| compound | method | bulk modulus [GPa] | observed |
|---|---|---|---|
| c-BP | optB86b-vdW | 163 | bulk modulus 173 GPa |